Simulation summary

## amorphous InGaZnO4 of low density (4.75 g/cm³), In atom (bonded to 4 O; to 5 O without the defect; 2.28 Å from the defect) at an O vacancy (charge +2; the missing O was bonded to 2 In and 2 Zn; nearest metals Zn at 1.9 Å, Zn at 2.3 Å, In at 2.3 Å, In at 3.0 Å and Zn at 3.3 Å)
HSE06 on r²SCAN geometries results
remark: such values missed their lab check, which had only other elements; a learned potential made the glass; the structure isn't a minimum in HSE06; includes a lasting rearrangement of the glass
QCC C_Q for In-115: -193 MHz